- YPd2Al (P63/mmc), +2% biaxial strain parallel to (0001), zero out-of-plane strain: vdW-DF2 theoretical band-gap energy 0.00 eV
- CuBiO2 (P63/mmc): N12-SX theoretical band-gap energy 1.72 eV
- Fe2Ni3Cu (P4/mmm): DFT-PBEsol cell parameter a 2.481 Å, unit-cell parameter c 10.50 Å, crystal density 9.022 g/cc, average nearest-neighbor distance 2.465 Å, shortest Ni–neighbor distance in the first coordination shell 2.458 Å, maximum first-shell Ni–neighbour separation r_max 2.498 Å
- YLuAl2O6 (P-3m1): DFT-HSE06 theoretical band-gap energy 5.31 eV